Calculated properties

compound; symmetry; system; functional; electron band mass [m_e]
Zn5SeTe4; Cm; +2% [001] uniaxial strain; mBJ; 0.17